Simulation summary

## P in Si(001) under H at Δμ = −0.38 eV
r²SCAN results
surface energy (E$_{surf}$): 0.711 J m⁻²
Δμ at which the surface clears: -1.06 eV
chemical-potential margin to the nearest phase boundary: 0.22 eV